r2SCAN meta-GGA run on amorphous 2:3:1 indium-gallium-zinc oxide, In atom (bonded to 6 O at 2.06 to 2.31 Å), pristine structure from quench run 2 (remark: such values missed their lab check, which had only other elements; a learned potential made the glass; the sign means little, as η is near 1) finished: C_Q(¹¹⁵In) = 201 MHz, EFG tensor asymmetry = 0.94
r2SCAN meta-GGA run on amorphous InGaZnO4 of low density (5.53 g/cm³), Ga atom (bonded to 4 O at 1.82 to 1.88 Å), defect-free, quenched sample 3 (remark: such values missed their lab check; a learned potential made the glass) finished: nuclear quadrupole coupling constant C_Q of ⁷¹Ga = -11.2 MHz, EFG tensor asymmetry = 0.82